Si vacancy on the Si-terminated (101) surface of C11b MoSi2, without reconstruction, thermodynamically most stable termination | PBEsol + transition-state theory with r²SCAN vibrations (remark: the same calculation in r2SCAN missed its lab check on pure metals' adatoms; this ideal face wouldn't be stable in equilibrium; may not be converged with the cell's size) | log10 of the mass-transfer surface diffusivity δ_s·D_s in cm^3/s along [010] at 100 °C, stoichiometric composition -46.3 | log10 of the mass-transfer surface diffusivity δ_s·D_s in cm^3/s along [010] at 300 °C, stoichiometric composition -33.2 | log10 of the mass-transfer surface diffusivity δ_s·D_s in cm^3/s along [010] at 400 °C, stoichiometric composition -29.6